Calculated properties

the reaction Ir(EtCp)(chd)* → Ir(chd)* + (EtCp)* on Ir(211) precovered with 5.5 H per nm², 1.82 nm² cell, chd: 1,3-cyclohexadiene by harmonic transition-state theory on optB88-vdW//rev-vdW-DF2 (remark: the same calculation in rev-vdW-DF2 missed its lab check on clean surfaces' barriers; an adsorbate's ring lies on the surface, and has nearly left its metal; may be too fast, as any rise to the separated fragments isn't counted) => log10 of the forward rate constant in s⁻¹ (200 °C) 11.6, log10 of the forward rate constant in s⁻¹ (300 °C) 11.9, log10 of the forward rate constant in s⁻¹ (400 °C) 12.1
reaction Ru(CH2CHCHCH2)(PhEt)* + O* → Ru(CH2CHCHCH)(PhEt)* + OH* on Ru(0001) precovered with 5.0 O per nm², 1.59 nm² cell, PhEt: ethylbenzene by harmonic transition-state theory on optB88-vdW//rev-vdW-DF2 (remark: the same calculation in rev-vdW-DF2 missed its lab check on clean surfaces' barriers; a pose with a barely broken bond is lower; an adsorbed state may be short-lived; may be too fast, as any rise to the separated fragments isn't counted) => log10 of the forward rate constant in s⁻¹ (200 °C, per site at unit coverages) -1.0, log10 of the forward rate constant in s⁻¹ (300 °C, per site at unit coverages) 1.6, log10 of the forward rate constant in s⁻¹ (400 °C, per site at unit coverages) 3.3